Simulation summary

BaWO3 (Pm-3m)
functional: r2SCAN meta-GGA
Poisson's ratio (Hill): 0.291
polycrystalline P-wave velocity: 6.060 km/s
transverse wave speed cT in a polycrystalline solid: 3.291 km/s
elastic-constant Debye temperature TD: 461.6 K

cubic SrTiO3 (Pm-3m, no. 221)
functional: DFT (PBE)
Poisson's ratio (Hill): 0.237
polycrystalline P-wave velocity: 7.970 km/s
transverse wave speed cT in a polycrystalline solid: 4.677 km/s
elastic-constant Debye temperature TD: 669.5 K
measured: Poisson's ratio = 0.23, longitudinal speed of sound = 8.029 km/s (perovskite, 298 K, Hill average of single-crystal elastic constants, ultrasonic pulse), transverse speed of sound = 4.77 km/s (perovskite, isotropic aggregate), Debye temperature = 689.6 K (perovskite, cubic, 298 K, from elastic constants, Hill average of single-crystal constants, ultrasonic pulse)

clausthalite (PbSe)
functional: revTPSS
Poisson's ratio (Hill): 0.272
polycrystalline P-wave velocity: 3.323 km/s
transverse wave speed cT in a polycrystalline solid: 1.861 km/s
elastic-constant Debye temperature TD: 200.7 K
measured: Poisson's ratio = 0.27 (polycrystal), longitudinal speed of sound = 3220 m/s, or 3.22 km/s (NaCl type), transverse speed of sound = 1760 m/s (NaCl type), Debye temperature = 138 K (cubic, single crystal)

P2O3 (Fd-3m, no. 227)
functional: DFT-LDA
Poisson's ratio (Hill): 0.198
polycrystalline P-wave velocity: 3.014 km/s
transverse wave speed cT in a polycrystalline solid: 1.850 km/s
elastic-constant Debye temperature TD: 245.2 K